Formula	Space group	Theory	Remark	Energy of mixing from GaSI and AlSI in the Pmn21 structure [meV/atom]
AlGa3S4I4	Cm, No. 8	LAK	doubtful: it includes the strain energy of another functional's geometry	0.233